- La3SbBiAs in C2/c, at 0.5 GPa: GAM density of states within about 0.4 eV of the Fermi level 0.361 states/eV per atom
- Ca4Cu4SbAs3 in I4mm, at 5 GPa: r2SCAN meta-GGA density of states within about 0.4 eV of the Fermi level 0.092 states/eV per atom
- Sr4Sc4In3Ga in I4mm, -2% uniaxial strain along [110]: optPBE-vdW density of states within about 0.4 eV of the Fermi level 0.843 states/eV per atom, energy relative to the unstrained cell 1.801 meV/atom, uniaxial stress, positive in tension -0.722 GPa
- tetragonal MgLaY in I4mm, [110]–[001] shear strain: +1.12%: OFR2 density of states within about 0.4 eV of the Fermi level 1.242 states/eV per atom
- Ag: GGA-PBEsol density of states within about 0.4 eV of the Fermi level 0.262 states/eV per atom, Drude plasma energy (mean over directions) 9.211 eV, resistivity times mean free path, ρλ (mean over directions) 8.332 10⁻¹⁶ Ω m² [experimental value: plasma energy 9 eV (approximate, Drude plasma energy)]
- triclinic Fe8Ga2AlZn in P-1: optB88-vdW density of states within about 0.4 eV of the Fermi level 0.554 states/eV per atom, spin polarisation near the Fermi level -11.06 %, largest spin moment on one atom 2.267 μB
- α-MoB2 in P6/mmm: r2SCAN+D3(BJ)-ATM+SOC density of states within about 0.4 eV of the Fermi level 0.466 states/eV per atom
- trigonal In5AlN3As3 in P3m1: SCAN density of states within about 0.4 eV of the Fermi level 0.092 states/eV per atom
- orthorhombic Hf3C in Immm: DFT-LDA density of states within about 0.4 eV of the Fermi level 0.775 states/eV per atom
- monoclinic SrZn2Bi2 in C2/m: GGA-PBEsol density of states within about 0.4 eV of the Fermi level 0.104 states/eV per atom, highest zone-centre vibration of the computed cell 153.2 cm⁻¹
- La3YSc2Se3S3 in Cm, on the lattice of La3YLu2Se3S3: r2SCAN meta-GGA density of states within about 0.4 eV of the Fermi level 0.489 states/eV per atom
- orthorhombic NbS in Pnma, lattice fixed to that of VS: r2SCAN meta-GGA density of states within about 0.4 eV of the Fermi level 0.471 states/eV per atom